DFT results

r2SCAN gives the (001) face of zirconium trialuminide (ZrAl<sub>3</sub>) (I4/mmm, tetragonal) (D023 structure, 17.2 Å slab, relaxed in the 1×1 cell, cut between atomic planes 2.14 Å apart, with 1 Al per cell outermost on one side and 2 Al per cell on the other, on the side cut with 1 Al per cell outermost, for the Zr atom 0.08 Å below the outermost atom) (remark: r2SCAN probably overstates the clean faces' magnetism) an outward displacement from the bulk site of -0.06 Å, a lateral displacement from the bulk site of 0.00 Å, a Bader charge of 0.80 e, a shortest Zr-Al distance of 2.814 Å and an atomic magnetic moment of 0.12 μB.

PBEsol predicts that a kink in a step parallel to the [1-11] direction on the (110) facet of nickel monoaluminide (NiAl) (Pm-3m, cubic) (unreconstructed vicinal (10 7 -2) surface, kink spacing 11.6 Å, terrace width 8.5 Å, kink with 0.5 extra Al atoms relative to bulk and terraces, mean over Al atoms with 10 neighbours within 2.98 Å) has an outward displacement from the bulk site (normal to the vicinal surface) of 0.08 Å and a mean change in its bond lengths from the bulk of 0.6 %.

r2SCAN gives the (10-14) face of aluminum nitride (AlN) (P6<sub>3</sub>mc, hexagonal) (wurtzite, 18.1 Å slab relaxed in the 1×1 cell, cleaved between planes 0.38 Å apart, Al-terminated on both faces, N atom 1.09 Å below the outermost atom on one face) (remark: the clean faces are a reconstruction, which may need heat to form; may depend on the slab's thickness) an outward displacement from the bulk site of 0.03 Å, a lateral displacement from the bulk site of 0.04 Å, a Bader charge of -2.43 e, a shortest N-Al distance of 1.816 Å and an atomic magnetic moment of 0.00 μB.

r2SCAN gives the (10-11) face of yttrium (Y) (P6<sub>3</sub>/mmc, hexagonal) (bulk cleaved between atomic layers separated by 2.32 Å, 16.7 Å slab, 1×1 in-plane cell, outermost Y after relaxation) (remark: a lower, probably false magnetic state was set aside) an outward displacement from the bulk site of -0.15 Å, a lateral displacement from the bulk site of 0.01 Å and a shortest Y-Y distance of 3.408 Å.

r2SCAN gives the (011) face of platinum silicide (PtSi) (Pnma, orthorhombic) (MnP structure type, b < a < c setting, 15.4 Å thick slab, 1×1 relaxation cell, cut across an interplanar spacing of 1.03 Å, both faces Si-terminated, for the topmost Si atom) (remark: in r2SCAN the structure is unstable, or nearly so, even before it's strained) an outward displacement from the bulk site of -0.09 Å, a lateral displacement from the bulk site of 0.23 Å, a Bader charge of 0.80 e and a shortest Si-Pt distance of 2.476 Å.

PBEsol gives the step along the [1-210] direction, of the type produced by an offcut toward (10-10), on the (10-11)-oriented surface of cobalt (Co) (P6<sub>3</sub>/mmc, hexagonal) ((40-43) vicinal slab, no reconstruction, step height 1 layer, terrace width 17.0 Å, short first interlayer spacing on the terrace, second-lowest-energy step-edge termination (PBEsol), minimum coordination number 6 at Co, mean for Co sites of coordination number 8 within 2.92 Å) an outward displacement from the bulk site (normal to the vicinal surface) of -0.05 Å, a mean change in its bond lengths from the bulk of -0.7 %, a centre of its occupied d states (relative to the Fermi level) of -2.01 eV and an atomic magnetic moment of 1.78 μB.

r2SCAN gives the (0001) surface of TiSi2 (P6222) (C40 structure, 19.7 Å slab, relaxed in the 1×1 cell, cut between atomic planes 2.19 Å apart, with Ti and Si outermost on both sides, for the Si atom 2.22 Å below the outermost atom) an outward displacement from the bulk site of -0.02 Å, a lateral displacement from the bulk site of 0.03 Å, a Bader charge of -0.59 e and a shortest Si-Si distance of 2.527 Å.

PBEsol gives the open step edge parallel to [11-2] between (111) terraces of nickel (Ni) (Fm-3m, cubic) (vicinal (354), 9.8 Å terraces, step height 1 ML, no reconstruction, Ni site with CN = 10 for r<sub>cut</sub> = 2.94 Å) an outward displacement from the bulk site (normal to the vicinal surface) of 0.04 Å, a mean change in its bond lengths from the bulk of -0.1 %, a centre of its occupied d states (relative to the Fermi level) of -1.90 eV and an atomic magnetic moment of 0.66 μB.